Sr2AuZn4Si3 (P-4m2)
functional: r2SCAN
density: 6.17 g/cm³

ZnGa (#12)
functional: r2SCAN
unscreened plasma energy of free electrons: 9.04 eV
least unscreened plasma energy over polarisations: 8.25 eV
lowest plasmon: 13.44 eV
plasmonic quality −ε1/ε2 at 633 nm: 0.74
sunlight absorbed by an opaque piece: 17 %
daylight through a 10 nm film: 8 %

NaSn2(PO4)3 (R-3c)
functional: r2SCAN
bulk modulus: 117 GPa

Rb₂ScNpSe₄ (#10)
functional: r2SCAN+rVV10
net magnetic moment: 0.00 μB/atom

ThRe4Si2 (Pnnm)
functional: r2SCAN
mean Bader basin volume (Th): 20.4 Å³
mean Bader basin volume (Re): 17.1 Å³
mean Bader basin volume (Si): 14.2 Å³

Tl₂BaTcI₈ (#2)
functional: r2SCAN+rVV10
mean Bader charge (Tl): 0.60 e
mean Bader charge (Ba): 1.53 e
mean Bader charge (Tc): 1.01 e
mean Bader charge (I): -0.47 e

Fe₂AlSi (#123)
functional: r2SCAN
field gradient Vzz (Fe): -0.16 ×10²¹ V/m²
field gradient's asymmetry (Fe): 0.00
field gradient Vzz (Al): 0.78 ×10²¹ V/m²
field gradient's asymmetry (Al): 0.00
quadrupole coupling size (Al): 2.78 MHz
highest NQR line (Al): 0.834 MHz

MnV₃Se₈ (#186)
functional: r2SCAN
site moments (Mn): 3.43 μB
site moments (V): 1.36 μB

Ti₈NiPd₃ (#123)
functional: r2SCAN
shear modulus: 62.7 GPa
Young's modulus: 165 GPa
Poisson ratio: 0.32
density: 6.76 g/cm³
hydrostatic bulk modulus: 151 GPa
universal anisotropy index: 0.81

Tl₃VSe₂S₂ (#42)
functional: r2SCAN+rVV10
band centre from the valence band top (filled shells, Se 4p): -1.77 eV
electrons per atom (filled shells, S 3p): 4.5
band centre from the valence band top (filled shells, S 3p): -2.13 eV

D022-TiGa₃ (#139)
functional: r2SCAN
plasma frequency: 4.83 eV
rms Fermi velocity: 6.49 ×10⁵ m/s
resistivity times mean free path: 14.3 ×10⁻¹⁶ Ω m²
lowest plasma frequency: 4.49 eV
highest plasma frequency: 4.98 eV
resistivity times mean free path along best axis: 13.9 ×10⁻¹⁶ Ω m²

CuAl (Pm-3m)
functional: r2SCAN
nearest neighbours (Cu–Al): 2.56 Å

Sr₂ZrTe₄ (#55)
functional: r2SCAN+rVV10 shifted to the HSE06 gap
theoretical onset above band gap: 0.42 eV
onset of direct absorption at 10 per μm: 1.99 eV
direct absorption at 589 nm: 16 per μm
efficiency of an ideal solar cell 0.5 μm thick by direct absorption: 20.3 %

Hg₃AsSe₄Br (#186)
functional: r2SCAN+rVV10
gap slope with pressure: -50.3 meV/GPa
theoretical gap slope with log volume: 1.34 eV
theoretical least direct gap slope with log volume: -0.36 eV
hydrostatic bulk modulus: 26.6 GPa

UTe₂Cl₂ (#12)
functional: r2SCAN+rVV10 shifted to the HSE06 gap
theoretical onset above band gap: 0.30 eV
onset of direct absorption at 10 per μm: 1.18 eV
direct absorption at 589 nm: 22 per μm
efficiency of an ideal solar cell 0.5 μm thick by direct absorption: 13.4 %

Bi6MgO4(AsO4)4 (P-1)
functional: r2SCAN shifted to the HSE06 gap+SOC
onset of direct absorption at 1 per μm: 4.39 eV
theoretical onset above band gap: 0.08 eV
onset of direct absorption at 10 per μm: 4.64 eV
direct absorption at 589 nm: 0.00 per μm
efficiency of an ideal solar cell 0.5 μm thick by direct absorption: 0.0 %

NbVO₄ (#109)
functional: r2SCAN+U
other spins edge below the valence band top: 1.47 eV
other spins edge above the conduction band bottom: 0.45 eV

WGeAs (#12)
functional: r2SCAN
electrons per atom (filled shells, W 5d): 5.1
band centre from the Fermi level (filled shells, W 5d): -2.65 eV
electrons per atom (filled shells, Ge 4s): 1.4
band centre from the Fermi level (filled shells, Ge 4s): -8.55 eV
electrons per atom (filled shells, Ge 4p): 2.7
band centre from the Fermi level (filled shells, Ge 4p): -3.31 eV

FrZnGaF6 (Imma)
functional: r2SCAN
field gradient Vzz (Ga): 4.84 ×10²¹ V/m²
field gradient's asymmetry (Ga): 0.05
quadrupole coupling size (Ga): 20.0 MHz
highest NQR line (Ga): 10.0 MHz

CsBr₄Cl (#141)
functional: r2SCAN+SOC
valence spin splitting: 0.00 meV
valence spin splitting coefficient α: 0.00 eV Å
conduction spin splitting: 0.00 meV
conduction spin splitting coefficient α: 0.00 eV Å

Ag₂MgGaS₄ (#82)
functional: r2SCAN
mean Bader basin volume (Ag): 21.6 Å³
mean Bader basin volume (Mg): 6.4 Å³
mean Bader basin volume (Ga): 12.5 Å³
mean Bader basin volume (S): 28.9 Å³

Rb₂Ti₄H₃F₂₁ (#2)
functional: r2SCAN
mean Bader basin volume (Rb): 25.8 Å³
mean Bader basin volume (Ti): 6.6 Å³
mean Bader basin volume (H): 1.1 Å³
mean Bader basin volume (F): 16.1 Å³

NaP₇ (#142)
functional: r2SCAN
bulk over shear modulus: 1.74
longitudinal sound speed: 3.96 km/s
transverse sound speed: 2.26 km/s
mean sound speed: 2.51 km/s
Debye temperature: 259 K
minimum lattice thermal conductivity: 0.57 W/(m K)

HoTi₂Ga₄ (#139)
functional: r2SCAN
largest spin moment within a sphere without 4f moments: 0.75 μB